Computed values

1. the reaction COH* → OH* + C* on Ru(10-15): harmonic transition-state theory on RPBE//rev-vdW-DF2 log10 k_fwd (s⁻¹) at 200 °C 7.1, log10 k_fwd (s⁻¹) at 300 °C 8.0, log10 k_fwd (s⁻¹) at 400 °C 8.7, log₁₀(k_−1/s⁻¹), reverse step, per site with θ = 1 for each reacting adsorbate, T = 300 °C -0.1
2. oxygen vacancy in amorphous mixed In–Zn oxide, metal ratio In:Zn = 2:1, mean of the samples: HISS + transition-state theory with r2SCAN prefactors (remark: a learned potential made the glass; not checked against measurements) activation energy for defect diffusion (charge +2, 100–400 °C) 1.26 eV
3. bare a-InGaZnO4, Cl atom (bonded to Si, and to Zn of the surface) of intact adsorbed SiH2Cl2, at a coverage of 0.86/nm²: PBEsol ΔSCF on r2SCAN+rVV10 geometries (remark: not checked against measurements; one small patch, and a learned potential made the glass; at best metastable, as a reacted form is lower) Cl 2p3/2 XPS chemical shift referenced to the Cl atom bonded to Si in the free SiH2Cl2 molecule 0.22 eV
4. glassy ZrSiO4, one He atom, energetically preferred site in one glass model, centered 2.53 Å from the nearest atom of the unperturbed network, closest approach He–O at 2.56 Å: PBE0-D3(BJ) on r2SCAN+rVV10 geometries (remark: not checked against measurements; a learned potential made the glass) energy of solution from the gas phase (negative if energetically favourable) 0.03 eV
5. dissociative ionization of gas-phase SiClBr3 by electron impact to give SiBr3⁺ + Cl + 2e⁻: CCSD(T)//ωB97X-D3(BJ) (remark: not checked against measurements) thermochemical threshold at 0 K 12.08 eV
6. α-cristobalite SiO2(101) slab with single (Q3) silanols at a coverage of 4.9 nm⁻², C atom (in a molecule with no bond to the surface; bonded to 3 H and C; one of 3 alike) of intact adsorbed tBuCOOH, at a coverage of 0.61/nm²: HSE06 ΔSCF on r2SCAN+rVV10 geometries (remark: its lab check passed, but had no case like this) C 1s binding energy (referenced to the vacuum level of the adsorbate-free surface, calibrated to one measured line) 290.61 eV
7. first transition state in the aqueous cleavage of the Si-C bond of Si(OH)3-CH2Cl (a cluster model of a low-k film, as made or after a plasma) by HF2⁻, 3 further explicit waters, etchant at 1 mol/L, associative path; at this point: Si-F forms and H transfer: B3LYP-D4/C-PCM d(Si–C) for the bond to the leaving group 1.894 Å, abs(ν_imag) 105 cm-1, forming Si–F bond distance 2.167 Å, forming bond–leaving group bond angle 78 °
8. H2S adsorption on AlN(0001) covered by NH2 on 0.75 and NH3 on 0.25 of the top Al atoms, molecular adsorbate, areal density 1.00 nm⁻²: RPA@PBEsol//r2SCAN+rVV10 (remark: not checked against measurements; the slab has an unscreened polarization field) electronic adsorption energy ΔE_ads, exothermic negative -0.14 eV
9. O-covered Ir(111) (0.25 ML, fcc sites, 2×2), C atom (in CH3; bonded to 3 H, and to Ir of the surface; one of 2 alike) of reacted InMe3 (split into CH3In (on Ir) and 2 × CH3 (on Ir)), at a coverage of 0.98/nm²: RPBE ΔSCF on r2SCAN+rVV10 geometries (remark: its lab check passed, but had no case like this; other products may be lower) binding energy E_b of the carbon 1s level with respect to the Fermi energy after calibration to one experimental line 282.91 eV
10. CH3N(CH3)CH2CN(CH3)CH3(a) → CH3N(CH2)CH2CN(CH3)CH3(a) + H(a) on the Ni(111) facet: rev-vdW-DF2 TS C···H distance (bond cleavage) 1.49 Å, imaginary frequency of the transition state (magnitude, rigid slab) 1001 cm-1, net Bader charge of the adsorbate at the transition state -0.39 e, ZPE(TS) − ZPE(reactant state) -0.18 eV
11. W/o-Hf0.5Zr0.5O2/W stack in short circuit ((001)-oriented Pca2_1 film, (110)-oriented metal), 8 cation monolayers of ordered alloy strained -2% biaxially, misfit taken up by straining the bcc W, atomically abrupt interfaces, no domain walls, polarization referred to the cubic fluorite structure: PBEsol with a finer k-mesh on r2SCAN+rVV10 geometries (remark: the same calculation in r2SCAN+rVV10 missed its lab check; includes any change in the interface's bonding) ΔΦ_B for electrons (P away from electrode − P toward electrode) -0.18 eV
12. pristine W(110), reaction [C4H9O3P]H* + MoO2Cl2 → [C4H9O3P]MoOCl2(OH)* at a full inhibitor layer of butylphosphonic acid (bound by BuPO3H2 → PC4H10O3* + ½ H2; 5.4 per nm²), less one molecule per cell,, supercell area of 1.48 nm²: r2SCAN+rVV10 (remark: not checked against measurements; other bonds change too; the reference layer relaxed to a lower form) reaction energy before product desorption, relative to the separated reactants -3.22 eV
13. cubic AlSb (aluminum antimonide) (F-43m), gallium replacing aluminum (GaAl), neutral charge state, defect density 1×10²⁰ cm⁻³: r2SCAN + T-matrix and Boltzmann transport (remark: this method missed its lab check) κ_lat(200 K) 66.4 W m⁻¹ K⁻¹, κ_lat(400 K) 33.9 W m⁻¹ K⁻¹, κ_lat(600 K) 21.7 W m⁻¹ K⁻¹
14. aqueous cleavage of the Si-Si bond of Si(OSiH3)(SiH3)(OH)-SiH3 (a cluster model of silicon with oxygen) by water, microsolvated by 3 additional waters, in pure water, associative channel: ωB97M-V/SMD//B3LYP-D4 (remark: this method missed its lab check) electronic complexation energy (reactant complex minus separated reactants) -35.8 kJ/mol, ΔE_elec of TS1 (Si–O formation, 2 H transfers) vs. separated reactants 33.5 kJ/mol, electronic energy of formation of the first intermediate (adduct) from the isolated reactants 25.8 kJ/mol, electronic energy at the second saddle point (breaking Si···Si bond) with the separated reactants taken as zero 39.2 kJ/mol, electronic energy change from the isolated reactants to the second intermediate (bond cleaved, center bearing a new group) 27.2 kJ/mol, electronic energy of the third transition state (hydrogen transfer) with respect to the separated reactants 36.0 kJ/mol
15. Mo(110) with one threefold-site O atom per two top-layer Mo atoms (2×1 periodicity), surface Mo atom (bonded to 2 O and 10 Mo, and to Cl of the adsorbate; 1.2 Å below the adsorbate-free surface's top heavy atom) beside intact adsorbed HfCl4, at a coverage of 0.89/nm²: PBEsol ΔSCF on r2SCAN+rVV10 geometries (remark: its lab check passed, but had no case like this; at best metastable, as a reacted form is lower) binding energy E_b of the molybdenum 3d5/2 level with respect to the Fermi energy after calibration to one experimental line 228.19 eV, Mo 3d5/2 core-level shift with respect to the substrate line 0.29 eV
16. hafnon (HfSiO4), nitrogen–phosphorus complex (NO–PSi), charge -2, Cs symmetry, local vibrational mode: the 2nd highest of 3, in a phonon gap: RPBE at r2SCAN's lattice (remark: its lab check passed, but had no case like this) harmonic vibrational wavenumber 772 cm-1